C16H15NO2 (P-1) by HSE06 hybrid DFT -> calculated minimum direct band gap 3.23 eV, calculated electronic band gap Eg with SOC included 3.23 eV
Sr2TeO5 (Cmcm) by HSE06 hybrid DFT -> calculated minimum direct band gap 4.04 eV, calculated electronic band gap Eg with SOC included 3.96 eV, calculated direct gap Eg,dir with spin-orbit coupling included 4.05 eV
Cs2IrO2F4 (C2/m) by HSE06 hybrid DFT -> calculated minimum direct band gap 1.83 eV
AsTeCl (P3m1) by HSE06 hybrid DFT -> calculated minimum direct band gap 1.68 eV, calculated electronic band gap Eg with SOC included 1.44 eV, calculated direct gap Eg,dir with spin-orbit coupling included 1.55 eV